Bi2MgHfO6 in R3
functional: DFT-r2SCAN
electron effective mass: 0.65 m_e